TaNbN2 (space group Pc, #7); GGA-PBEsol (remark: doubtful); orientationally averaged effective hole mass (harmonic average): 0.175 m0
K2PdZn2Cl8 (space group C2/m, #12); r2SCAN meta-GGA (remark: doubtful: it relaxed to a cell whose proportions differ from the given one's by over 8%); orientationally averaged effective hole mass (harmonic average): 2.405 m0
alpha-PbO (space group P4/nmm), -1% uniaxial strain along [100]; rVV10 (remark: doubtful); orientationally averaged effective hole mass (harmonic average): 2.360 m0
Bi3O4Br (space group P4/mmm, #123); r2SCAN meta-GGA; orientationally averaged effective hole mass (harmonic average): 3.061 m0; Voigt–Reuss–Hill shear modulus: 35.00 GPa; aggregate Young's modulus Y (VRH): 89.86 GPa; C11: 151.0 GPa; C12: 83.96 GPa
Al3GaO4 (space group C2, #5), +1% (001) biaxial strain; vdW-DF3-opt2; orientationally averaged effective hole mass (harmonic average): 1.308 m0
Pt3PdS8 (space group R-3m, #166); BEEF-vdW; orientationally averaged effective hole mass (harmonic average): 1.639 m0
TlYbS2 (space group P63/mmc, #194); MS2 (remark: 4f levels left out); orientationally averaged effective hole mass (harmonic average): 0.344 m0
C10H10Br2N2 (space group P-1, #2), P = 4 GPa; HISS (remark: doubtful); orientationally averaged effective hole mass (harmonic average): 1.988 m0
AgAu3Al4O8 (space group Imm2, #44); DFT-LDA (remark: doubtful); orientationally averaged effective hole mass (harmonic average): 0.493 m0
C14H12Cl6Si2 (space group P-1, #2), P = 1.5 GPa; r²SCAN+D3(BJ) (remark: doubtful); orientationally averaged effective hole mass (harmonic average): 2.546 m0
orthorhombic CaF2; GGA-PBEsol; orientationally averaged effective hole mass (harmonic average): 2.153 m0; Voigt–Reuss–Hill shear modulus: 32.61 GPa; aggregate Young's modulus Y (VRH): 86.10 GPa; Poisson's ratio (Hill): 0.320; v_L (polycrystal): 5.905 km s⁻¹; polycrystalline transverse sound velocity: 3.036 km s⁻¹ [measured: CaF2 (Fm-3m): shear modulus = 42.7 GPa (polycrystal, 298 K, Hill average computed from single-crystal elastic constants), Young's modulus = 108 GPa (polycrystal), Poisson's ratio = 0.284 (273.1 K, Hill average of single-crystal constants), transverse speed of sound = 3.64 km/s (isotropic average); CaF2 (fluorite, Fm-3m): longitudinal speed of sound = 6.68 km/s (isotropic polycrystal average)]
CsMnBr3 (space group Pm-3m, #221), at the lattice parameters of CsMnCl3; GGA-PBEsol; orientationally averaged effective hole mass (harmonic average): 0.582 m0; maximum atom-resolved spin moment: 3.980 μ_B [measured: unstrained CsMnBr3 (CsNiCl3 type, P63/mmc): ordered moment = 3.5 μB (for Mn, 4.5 K)]